Simulation summary

Crystal; Space group; Case; Functional; Remark; Formation energy [eV]
CdZn₂Te₃; Cmc2₁, No. 36; neutral interstitial hydrogen atom, 36-atom cell, from the pure elements; HSE06; doubtful: it includes the strain energy of another functional's geometry; 2.1
CuNi₄Y₂P₃; P4̄m2, No. 115; neutral missing copper atom, 40-atom cell, from the pure elements; PBEsol; -; -0.5
Sc4SbS3; P63/mmc; neutral Sb-on-Sc antisite (next to 3 S and 3 Sb), 48-atom cell, from the pure elements; r²SCAN+D3(BJ)-ATM; doubtful; 3.5
Be2Zn3SSe4; Cm; neutral S interstitial, 30-atom cell, from the pure elements; PBEsol; -; 1.3
AlGa₂In₃Sb₆; P2, No. 3; neutral aluminum-on-gallium antisite defect, 24-atom cell, from the pure elements; r²SCAN+D3(BJ); -; -0.1
WPtSrO₆; P312, No. 149; neutral interstitial fluorine atom, 27-atom cell, from the pure elements; r2SCAN; -; -0.8
TiLiRb₂Cl₆; P3̄m1, No. 164; neutral rubidium interstitial, 30-atom cell, from the pure elements; MACE-MPA-0+D3(BJ) (machine-learned potential); -; -0.2
LaSrAsS; R3m, No. 160; neutral lanthanum-on-strontium antisite defect, 28-atom cell, from the pure elements; PBEsol; -; -0.5
BaSrZn2; P4/mmm; neutral O interstitial, 32-atom cell, from the pure elements; r2SCAN; -; -4.3
NiPtCo₂Fe₄; P4/mmm, No. 123; neutral missing nickel atom, 32-atom cell, from the pure elements; MACE-MPA-0 (machine-learned potential); -; 1.8
Ni₅Ge₃; P6₃/mcm, No. 193; neutral missing nickel atom (8-fold site), 32-atom cell, Ni-rich; AM05; doubtful: it includes the strain energy of another functional's geometry; 0.7
PtCaP; Pmc2₁, No. 26; neutral missing phosphorus atom (site 2 of 2), 24-atom cell, from the pure elements; r²SCAN+D3(BJ); doubtful; 3.3
GaAl3P2As2; R3m; neutral P-on-Al antisite (next to 3 As and 1 P), 32-atom cell, from the pure elements; r2SCAN; -; 3.2
PdMoTi₂; Fm3̄m, No. 225; neutral missing palladium atom, 32-atom cell, from the pure elements; AM05; doubtful: it includes the strain energy of another functional's geometry; 3.8
Zn₅NbZr₄; P4/mmm, No. 123; neutral missing zinc atom (site 2 of 3), 40-atom cell, from the pure elements; HSE06; doubtful: it includes the strain energy of another functional's geometry; 1.5
W₂B; I4/mcm, No. 140; neutral missing boron atom, 24-atom cell, W-rich; optB88-vdW; doubtful: it includes the strain energy of another functional's geometry; 0.9
AgAu₂Pd₆; C2/m, No. 12; neutral missing silver atom, 36-atom cell, from the pure elements; optB88-vdW; doubtful: it includes the strain energy of another functional's geometry; 1.1
Zn₄MnZr; F4̄3m, No. 216; neutral interstitial oxygen atom, 24-atom cell, from the pure elements; HSE06; doubtful: it includes the strain energy of another functional's geometry; -2.5
MoZnN₂; P6₃mc, No. 186; neutral zinc-on-molybdenum antisite defect, 32-atom cell, from the pure elements; r²SCAN-L; doubtful: it includes the strain energy of another functional's geometry; 5.4
Au₂CaSi₂; I4/mmm, No. 139; neutral missing calcium atom, 25-atom cell, from the pure elements; PBEsol; -; 3.6
Au₂RhNb₂; Immm, No. 71; neutral missing rhodium atom, 35-atom cell, from the pure elements; PET-MAD-S 1.6 (machine-learned potential); -; 3.0
Pb₇SSe₄Te₂; I4mm, No. 107; neutral missing lead atom (site 3 of 7), 28-atom cell, from the pure elements; PBEsol; -; 1.6
VNb₄ZrN₆; R3, No. 146; neutral missing nitrogen atom (site 1 of 2), 48-atom cell, from the pure elements; PET-MAD-S 1.6 (machine-learned potential); -; 2.2
BiCd₂YO₆; R3, No. 146; neutral missing bismuth atom, 40-atom cell, from the pure elements; PET-OMat-S+D3(BJ) (machine-learned potential); -; 11.0
In₄PAsSb₂; P4̄m2, No. 115; neutral missing phosphorus atom, 32-atom cell, from the pure elements; SevenNet-l3i5 (machine-learned potential); -; 1.6
ZnK₂Po₂; Ibam, No. 72; neutral missing potassium atom, 30-atom cell, from the pure elements; r2SCAN; -; 2.9
Ga₃ZnIr₄Ca₂; P4̄m2, No. 115; neutral missing iridium atom (site 2 of 3), 40-atom cell, from the pure elements; PBEsol; -; 1.2
Sr2Ir3AgGa4; P-4m2; neutral O interstitial, 30-atom cell, from the pure elements; HSE06; doubtful: it includes the strain energy of another functional's geometry; -1.8
Cu3NbS3Se; R3m; neutral Nb vacancy, 32-atom cell, from the pure elements; HSE06; doubtful: it includes the strain energy of another functional's geometry; 7.7
USiS; P4/nmm, No. 129; neutral missing sulfur atom, 24-atom cell, from the pure elements; r2SCAN; doubtful: it includes the strain energy of another functional's geometry; 4.1
MgB2S4; I4/m; neutral B vacancy, 56-atom cell, from the pure elements; PBEsol; doubtful; 3.8
Ga₅In₃P₈; Cm, No. 8; neutral indium-on-gallium antisite defect (site 5 of 5), 48-atom cell, from the pure elements; r2SCAN; -; 0.2